DFT results

- tetragonal MgNa2SnTe4 (magnesium sodium tin telluride) [I-4]: DFT-r2SCAN (remark: doubtful: it relaxed to a cell whose proportions differ from the given one's by over 8%) average volume per atom 38 Å³/atom
- tetragonal BaPbAl4S8 (barium lead aluminum sulfide) [P422], under biaxial strain of +3% in the (100) plane: DFT-r2SCAN average volume per atom 25 Å³/atom
- Pb2ZnS3 [I4/mmm]: DFT-PBEsol average volume per atom 23 Å³/atom
- Ge4SeS3 [P1]: rev-vdW-DF2 average volume per atom 24 Å³/atom